DFT results

Within DFT-r2SCAN, the (10-10) face of Ti3Mn3SiAs2 in P-62m (Ti-terminated, with As beneath) is found to have a surface energy of 1.63 J m-2. Within DFT-r2SCAN, the (110) face of Bi2PdO4 in P4/ncc (terminated by a half layer of Bi, with 2 O beneath) is found to have a surface energy of 0.65 J m-2.